Ga3In3NP4As (P1) / r2SCAN / mean nearest-neighbour (NN) separation for gallium: 2.212 Å